Simulation summary

| formula | space group | system | method | remark | directionally averaged hole effective mass (harmonic mean) [m_e] |
|---|---|---|---|---|---|
| spinel CdIn2O4 | - | at p = 4 GPa | DFT-PBEsol | doubtful | 1.595 |
| ScInGaAlAs4 | Pm | at p = 1 GPa | AM05 | - | 0.149 |